Calculated properties

crystal & case & method & remark & surface energy per unit area (mean of both faces) [J m⁻²] & energy relative to the bulk hexagonal (P-3m1) phase [meV per cation] & absolute electrostatic potential energy difference between the vacuum regions on either side of the slab [eV] \\
\hline
a free-standing (01-11) film of 6 cation layers cut from hexagonal (P-3m1) La2O3 & indexed on a 3.9 × 3.9 × 6.1 Å cell, bare & r2SCAN+rVV10 & not checked against measurements & 0.9 & 265.3 & 0.00 \\